{"formula": "Cs2NbIBr5", "sg": "I4mm, No. 107", "xc": "HSE06", "magnitude of the largest Nb magnetic moment within atomic spheres [μB]": 0.70}
{"formula": "Ca2CoIrO6", "sg": "P21/c, No. 14", "xc": "HSE06", "magnitude of the largest Co magnetic moment within atomic spheres [μB]": 2.62, "magnitude of the largest Ir magnetic moment within atomic spheres [μB]": 1.21, "magnitude of the largest O magnetic moment within atomic spheres [μB]": 0.22}